Formula	Case	Functional	Remark	Result
Mn_Ir in Ir(111) (site depth 4.4 Å)	-	rev-vdW-DF2	this method missed its lab check on pure metals	Mn-for-Ir replacement energy relative to a single Mn atom in vacuum and solid Ir -4.51 eV
Hf_Ru in Ru(10-10) (site depth 3.0 Å)	-	r2SCAN+rVV10 on rescaled rev-vdW-DF2 geometries	the same calculation in rev-vdW-DF2 missed its lab check on pure metals	formation energy of substitutional Hf on the Ru site (referenced to the elemental solids) -1.05 eV; segregation energy relative to the equivalent site 4.6 Å below the surface (negative if this site is favored) -0.26 eV
substitutional Ti at the Ir site 4.4 Å below the Al/Ir-terminated IrAl(110) surface	-	BEEF-vdW on rescaled rev-vdW-DF2 geometries	the same calculation in rev-vdW-DF2 missed its lab check on pure metals	formation energy of substitutional Ti on the Ir site (referenced to the elemental solids) 1.62 eV
N substituting for one Ni atom 4.0 Å beneath the (111) surface of ferromagnetic Ni	off-site relaxation of N	RPBE on rescaled rev-vdW-DF2 geometries	the same calculation in rev-vdW-DF2 missed its lab check on pure metals	ΔE for host + NH₃(g) → host with N replacing one Ni + 3/2 H₂(g) + Ni(s, ferromagnetic) 2.98 eV
Ga_Rh substitutional defect 0.8 Å beneath the Si-terminated MnP-type RhSi(011) surface	cell edges b₀ < a₀ < c₀	BEEF-vdW on rescaled rev-vdW-DF2 geometries	the same calculation in rev-vdW-DF2 missed its lab check on pure metals	substitutional incorporation energy (Ga source: gaseous GaH₃ minus 3/2 H₂, Rh sink: crystalline Rh) 0.24 eV
substitutional Cl at the Ti site 5.1 Å below the Si/Ti-terminated Ti₅Si₃(0001) surface	off-site relaxation of Cl	r2SCAN+rVV10 on rescaled rev-vdW-DF2 geometries	the same calculation in rev-vdW-DF2 missed its lab check on pure metals; the slab may have a lower magnetic state; not fully relaxed	substitution energy of Cl for Ti (Cl referenced to gas-phase HCl minus ½ H₂, Ti to solid Ti) 2.06 eV
single Hf-for-Co substitution 4.3 Å under the mixed Co–Si termination of CoSi(100)	-	BEEF-vdW on rescaled rev-vdW-DF2 geometries	the same calculation in rev-vdW-DF2 missed its lab check on pure metals; the clean slab may be magnetic	Hf_Co defect formation energy (μ_Hf from solid Hf, μ_Co from ferromagnetic bulk Co) 2.62 eV
single C-for-Al substitution 4.2 Å under the mixed Al–Ru termination of RuAl(110)	off-site relaxation of C	rev-vdW-DF2	this method missed its lab check on pure metals	ΔE_f(C_Al) vs. CH₄(g) − 2 H₂(g) and solid Al 4.74 eV